When Mg on Al's site in θ-Al2O3 (C2/m) (charge 0, spin 1/2, on the Al site with 6 O at a mean 1.93 Å, about C1 symmetry, nucleus: O with 3 Al at 1.77 to 1.89 Å, 3.08 Å from the atom with the most spin) is calculated with HSE (remark: HSE06, which gave the structure, may spread the hole too far), the p-orbital spin population in the atom's PAW sphere is 0.018 electrons.
We ran ωB97M-V//r2SCAN+rVV10 with a CCSD(T) cluster correction on the etch step (*O)2SiF2 + HF(g) + NH3(g) → (*O)SiF3 + *OH + NH3(g) (HF breaking the Si-O back bond, with NH3 as the proton's relay) on a-SiO2 with 4.1 OH/nm² (bonded neighbors of one Si in the initial state: F (1.58 Å), F (1.58 Å), O (1.59 Å), O (1.61 Å), lateral cell area 1.45 nm²) (remark: not checked against measurements; a better way to the gas may need less; one patch of a glass that a learned potential made; one site of one small amorphous model; the product is barely a minimum; the reference surface relaxed to a lower form; the surface is metastable, as it has a lower form) and found that its ΔE_des of the gaseous product is 0.73 eV.
We ran r2SCAN+rVV10 on the reaction Si-O + NH3 → Si-NH2 + H-O of one molecule with one Si-O bond in amorphous phase of CaMgSi2O6 (at one 1.62 Å bond picked for a low transition state, with the attacked Si bonded to 4 O, and the leaving O to 1 Si, 2 Mg and 1 Ca at angles of 77°, 96° and 147° to the bond, at the transition state) (remark: a learned potential made the glass; other bonds change too; the highest of 3 saddles; the attacked bond doesn't fully break) and found that its Si–O distance (attacked atom to leaving atom) is 1.71 Å, its Si–N distance (attacked atom to the molecule's N) is 2.62 Å, its separation of the migrating hydrogen from the molecule-derived nitrogen is 2.24 Å and its internuclear distance r from the migrating H to the leaving-group O is 1.02 Å.
We ran HSE on aluminum-site potassium (KAl) in GaAl7N8 (gallium aluminum nitride) (Cm, #8) (chemically ordered alloy, 2a site, 4 N neighbors, mean bond length 1.90 Å) (remark: a lower state may be missing; the host's gap may be too narrow) and found that its (-/0) CTL above the VBM is 1.57 eV, its (-/0) CTL below the CBM is 3.66 eV, its (2-/-) CTL above the VBM is 2.18 eV and its (2-/-) CTL below the CBM is 3.05 eV.
We ran r2SCAN+rVV10 with HSE06 band edges on cadmium-site molybdenum (MoCd) in Mg3CdTe4 (magnesium cadmium telluride) (P-43m, #215) (alloy with an ordered atomic arrangement) and found that its zero-phonon line for hole capture in charge state 0 is 1.94 eV, its E_rel (h⁺ capture at q = 0) is 0.21 eV, its average phonon energy ⟨ħω⟩ for hole trapping at a defect of charge 0 is 29 meV, its lower limit on the Huang–Rhys factor for hole capture by a center of charge 0 is 7.3, its classical energy barrier for hole capture by multiphonon emission at charge 0 is 3.62 eV and its emission FWHM at room temperature for hole capture in charge state 0 is 0.26 eV.
We ran transition-state theory with Eckart tunneling on CCSD(T)//ωB97X-D3(BJ) on the gas-phase protolysis Ga(CH3)2(OH) + H2O → Ga(CH3)(OH)2 + CH4 (remark: the same calculation in ωB97M-V missed its lab check on rates; its basis overbinds saddles with such heavy atoms, so the barrier is probably too low) and found that its log₁₀ of the rate coefficient in cm³ molecule⁻¹ s⁻¹ at 100 °C in the high-pressure limit is -21.7, its log₁₀ of the rate coefficient in cm³ molecule⁻¹ s⁻¹ at 200 °C in the high-pressure limit is -20.1, its log₁₀ of the rate coefficient in cm³ molecule⁻¹ s⁻¹ at 300 °C in the high-pressure limit is -18.9 and its log₁₀ of the rate coefficient in cm³ molecule⁻¹ s⁻¹ at 400 °C in the high-pressure limit is -18.1.
When an ordered alloy with calcium at a site fraction x = 1/16 on the copper sublattice of Cu (Fm-3m, #225) (Cu15Ca, neutral, Im-3m symmetry) is calculated with RPBE, the average lattice constant a (per host unit cell) is 3.777 Å.
When Ag on Si's site in zinc-blende SiGe (F-43m) (an ordered alloy, charge +1, spin 1, about Cs symmetry, nucleus: Ge with 3 Si at 2.38 to 2.39 Å and 1 Ag at 2.52 Å, with the most spin) is calculated with DD-PBE0 on HSE06 geometries, the atomic spin population (Voronoi partitioning) is 0.248 electrons.
We ran LAK on r2SCAN geometries on a Ga atom (bonded to 4 O; 3.77 Å from the defect) at an O vacancy holding two H (charge 0; as two H on metals; the missing O was bonded to 1 In, 2 Ga and 1 Zn; nearest metals Ga at 1.7 Å, Zn at 1.8 Å, In at 2.2 Å, Ga at 3.1 Å and In at 3.7 Å) in amorphous In-Ga-Zn oxide (In:Ga:Zn = 2:1:1) (remark: such values missed their lab check; a learned potential made the glass) and found that its NQCC C_Q for Ga-71 is 16.1 MHz.
When the band of the symmetric In-C stretch of CH3 bonded to In (one mode per cell) at the reacting site after the step InMe3 → InMe2* + Me* on bare Ru(0001) (1.0 nm² cell) is calculated with r2SCAN+rVV10 (remark: such values missed their lab check in r2SCAN+rVV10; the product may have lower forms), the harmonic vibrational frequency is 457 cm-1 and the harmonic wavenumber ν̃ of the deuterated analogue (D instead of H) is 420 cm-1.
When octafluorocyclobutane adsorbed on bare wurtzite ZnO(10-10) (associative (non-dissociative) adsorption at 0.75 nm⁻²) is calculated with r2SCAN+rVV10, the adsorbate charge state from Bader charge analysis (net charge, electron gain negative) is -0.05 e and the adsorption-induced vacuum level shift is -0.10 eV.
We ran transition-state theory with Eckart tunneling on CCSD(T)//ωB97X-D3(BJ) on the gas-phase proton-transfer reaction WOF4 + HBr → WOBrF3 + HF (remark: the same calculation in ωB97M-V missed its lab check on rates; its basis overbinds saddles with such heavy atoms, so the barrier is probably too low) and found that its log₁₀ of the rate coefficient in cm³ molecule⁻¹ s⁻¹ at 100 °C in the high-pressure limit is -19.8, its log₁₀ of the rate coefficient in cm³ molecule⁻¹ s⁻¹ at 200 °C in the high-pressure limit is -18.4, its log₁₀ of the rate coefficient in cm³ molecule⁻¹ s⁻¹ at 300 °C in the high-pressure limit is -17.5 and its log₁₀ of the rate coefficient in cm³ molecule⁻¹ s⁻¹ at 400 °C in the high-pressure limit is -16.8.
When F-precovered Mo(321) (10.8 F per nm²) with adsorbed Al(CH3)3 (surface cell area 1.11 nm²) is calculated with r2SCAN+rVV10//rev-vdW-DF2 (remark: the same calculation in rev-vdW-DF2 missed its lab check on clean surfaces; a pose with a barely broken bond is lower; an adsorbed state may be short-lived; it may split as it lands; it binds differently on the clean surface), the adsorption energy relative to that on the clean surface (positive = destabilized) is 2.04 eV.
We ran GGA-PBEsol on the band of the S-H stretch of weakly hydrogen-bonded SH2 bonded to Zn (the 4th highest in wavenumber of 4 such; one mode per cell) on cubic (zinc-blende) ZnS(110) with H2S adsorbed two-thirds molecularly and one-third dissociatively as SH and H, at one molecule per surface Zn site (cell area 1.2 nm²) (remark: not checked against measurements) and found that its infrared intensity per cell for polarization perpendicular to the surface is 2.5 km/mol.
When a Zn atom (bonded to 4 O; 3.19 Å from the defect) (the lower in coupling of 2 such) at interstitial H (charge -1; as a hydroxyl; nearest metals Zn at 2.4 Å, Zn at 2.7 Å, Zn at 2.7 Å, In at 2.8 Å and In at 2.9 Å) in amorphous In-Zn oxide (In:Zn = 1:3) is calculated with HSE06 on r2SCAN geometries (remark: such values missed their lab check; a learned potential made the glass; it may ionize in a larger cell; metals trap two of the electrons, and in HSE06 such forms are almost never as stable as charge +1; includes a lasting rearrangement of the glass), the ⁶⁷Zn quadrupolar coupling constant C_Q is 12.2 MHz.
We ran HSE06 on r2SCAN geometries on an O atom (bonded to 3 In; to 3 In and 1 Ga without the defect; 2.32 Å from the defect) at an O vacancy with one H 3.0 Å away (charge +1; as H on metal; the missing O was bonded to 2 In and 2 Ga; the metals nearest to the vacant site are In at 2.2 Å, Ga at 2.4 Å, Ga at 2.4 Å, In at 2.8 Å and Ga at 3.4 Å) in amorphous indium-gallium oxide (1:1 In:Ga) (remark: such values missed their lab check; a learned potential made the glass; the sign means little, as η is near 1) and found that its ¹⁷O quadrupolar coupling constant C_Q is -4.97 MHz.